Computed values

monoclinic In₅GaP₆ (Pm); HSE06@PBE; calculated band gap 1.52 eV